DFT results

kagome FeSn in P6/mmm / the RPA on formation and cohesion (on r²SCAN's orbitals) (remark: from white Sn) / E_f (RPA): -0.05 eV per atom
ThMgCu in P-62m / the RPA on formation and cohesion (on r²SCAN's orbitals) / E_f (RPA): -0.12 eV per atom
α-Fe2O3 in R-3c / the RPA on formation and cohesion (on r²SCAN's orbitals) (remark: from ferromagnetic bcc Fe and O2 molecules) / E_f (RPA): -1.71 eV per atom; vs experiment: formation enthalpy = -824.2 kJ/mol (haematite, 298.15 K)
WPt3 in I4/mmm / the RPA on formation and cohesion (on r²SCAN's orbitals) / E_f (RPA): -0.28 eV per atom / RPA atomization energy per atom: 6.57 eV per atom
WAs2 in C2/m / the RPA on formation and cohesion (on r²SCAN's orbitals) (remark: from grey As) / E_f (RPA): -0.12 eV per atom
Li2HfN2 in P-3m1 / the RPA on formation and cohesion (on r²SCAN's orbitals) / E_f (RPA): -1.29 eV per atom / RPA atomization energy per atom: 5.04 eV per atom
Sc2Co3Al9 in C2/c / the RPA on formation and cohesion (on r²SCAN's orbitals) (remark: from ferromagnetic hcp Co) / E_f (RPA): -0.54 eV per atom
TaPt2 in Immm / the RPA on formation and cohesion (on r²SCAN's orbitals) / E_f (RPA): -0.80 eV per atom / RPA atomization energy per atom: 7.21 eV per atom